First-principles data

When interstitial S at the asymmetric 70° grain boundary (10 -6 -4 1)/(8 -6 -2 -9) in hcp Ru (site ranked 3 of 76 from the most stable by a learned potential, 0.99 solute atoms per nm²) is calculated with DFT-r2SCAN, the shortest sulfur-ruthenium distance is 2.23 Å, the sulfur solute charge by Bader partitioning is -0.62 e and the Voronoi polyhedron volume of the S impurity is 11.9 Å3.